Calculated properties

Compound  Space group  Case  Functional  Remark  Formation energy [eV/atom]  experiment
InGa2AlSe6  R3  -  GGA-PBEsol  -  -0.5  -
ordered Cd0.5Hg0.5Te  P3m1  -  PET-OMat-S (machine-learned potential)  -  -0.3  -
Ni2BiSb  P-6m2  -  GGA-PBEsol  -  -0.2  -
Zn2Sn3O8  C2/m  -  MACE-MPA-0 (machine-learned potential)  -  -1.7  -
CuNb  Cmcm  -  GGA-PBE  doubtful: it includes the strain energy of another functional's geometry  0.1  -
silver bismuth diselenide  P3m1  -  MACE-MPA-0 (machine-learned potential)  -  -0.2  AgBiSe2 (P-3m1): formation enthalpy -94.1 kJ/mol, or -0.244 eV/atom (298 K, EMF)
CaCH2S3Cl  C2/m  -  GGA-PBEsol  -  -0.7  -
AgCu2Sn  P4/mmm  -  LDA  -  0.1  -
TaSiGe2  P-4m2  -  r²SCAN  -  0.7  -
InAlNSb  P3m1  -  MACE-MPA-0 (machine-learned potential)  -  -0.1  -
HfWO5  Pmma  -  revPBE  doubtful: it includes the strain energy of another functional's geometry  -2.4  -
Bi4Sb  I4/mmm  -  r²SCAN  doubtful: it includes the strain energy of another functional's geometry  0.2  -
GaAl2As3  Cm  Cm atomic arrangement with 39% mixed pairs  LDA  doubtful: it includes the strain energy of another functional's geometry  -0.4  -
TiNiSi4  F222  -  GGA-PBE  -  -0.2  -
PbBi2ZrO6  I-42m  -  GGA-PBE  doubtful: it includes the strain energy of another functional's geometry  -1.3  -
PdNiGeSi  P4mm  -  GGA-PBE  -  -0.3  -
MnVAsSb  P3m1  -  SevenNet-l3i5 (machine-learned potential)  -  -0.1  -
Zr2Mo3C3Sn2  P3m1  -  WC  doubtful: it includes the strain energy of another functional's geometry  0.5  -
TiMoN2  P63/mmc  -  LDA  -  -1.4  -
SnSiO4  P-421m  -  GGA-PBE  doubtful: it includes the strain energy of another functional's geometry  -2.0  -
Sm3Cr5GeO14  P3  -  PBE+U  -  -2.7  -
CoPdNi  P-3m1  -  GGA-PBEsol  -  0.1  -
HfNb2TaC4  R3m  -  LDA  doubtful: it includes the strain energy of another functional's geometry  -0.8  -
copper thiogallate  Ama2  -  r²SCAN  -  -0.7  -